Computed values

CsNaO<sub>8</sub>BrCl [R3m] by PBEsol → threshold energy for strong absorption (10 per micrometer) 4.695 eV, optical reflectance for 589 nm light 7.781 %, refractive index at a wavelength of 589 nm 1.774, 589 nm extinction coefficient 0.000, refractive index at a wavelength of 193 nm 2.216, 193 nm extinction coefficient 0.174